Computed values

Q: What does r2SCAN+rVV10 give for a substrate-free film comprising 5 (111) cation planes of the cubic ZrO₂ crystal (P-43m) (in-plane lattice relaxed, with areas as cut, bare, held to its symmetry) (remark: not checked against measurements; keeps its phase only while its symmetry is held)?
A: The surface formation energy (mean of both faces) is 1.3 J/m2, the energy measured from that of the bulk P21/c monoclinic structure is 441.9 meV per cation and the magnitude of the vacuum-level step across the film is 0.10 eV.

Task: estimate the r2SCAN on r2SCAN+rVV10 geometries result for a free-standing (010) film of 6 cation layers cut from monoclinic (P21/c) HfO2 (at +3% biaxial strain, bare) (remark: not checked against measurements).
Answer: surface formation energy (mean of both faces, relative to the equally strained crystal) 1.8 J/m2, total energy referenced to the zero-strain bulk monoclinic phase (space group P21/c) 548.3 meV per cation, energy of the equally strained parent crystal relative to the unstrained bulk monoclinic (P21/c) phase 38.6 meV per cation and magnitude of the vacuum-level step across the film 0.00 eV

Task: estimate the PBEsol on r2SCAN+rVV10 geometries result for an M-phase (P21/c) Hf₀.₅Zr₀.₅O₂ (110) film with 10 layers of metal ions and vacuum on both sides (Hf and Zr in alternate planes, bare) (remark: not checked against measurements).
Answer: surface formation energy (mean of both faces) 1.5 J/m2, energy measured from that of the bulk P21/c monoclinic structure 346.5 meV per cation, E_rel of the parent crystal (reference: bulk monoclinic P21/c) 0.1 meV per cation and magnitude of the vacuum-level step across the film 0.07 eV